We ran MS1 on ordered Sn0.375Ge0.625 (P-43m, no. 215) and found that its formation energy is 0.1 eV/atom.

When Zr3Ag (Pm-3n) is calculated with LDA (remark: doubtful: it includes the strain energy of another functional's geometry), the formation energy is -0.1 eV/atom.

When Co2 O6 Sb1 Sc1 (R3, no. 146) is calculated with r2SCAN (remark: not the ground state), the formation energy is -2.0 eV/atom.

When Ge2 N2 O1 (I4/mmm, no. 139) is calculated with SevenNet-l3i5 (machine-learned potential), the formation energy is -0.3 eV/atom.

When Mg2 Zn1 (I4/mcm, no. 140) is calculated with PET-OMat-S (machine-learned potential), the formation energy is -0.1 eV/atom.

When Ba4 Bi1 O1 P1 (I4mm, no. 107) is calculated with HSE06, the formation energy is -1.6 eV/atom.

We ran r2SCAN on Au1 Cu1 Sn1 (Imm2, no. 44) and found that its formation energy is 0.0 eV/atom.

When Ge2 Sc1 Y1 (Amm2, no. 38) is calculated with MS-B86bl (remark: doubtful: it includes the strain energy of another functional's geometry), the formation energy is -0.9 eV/atom.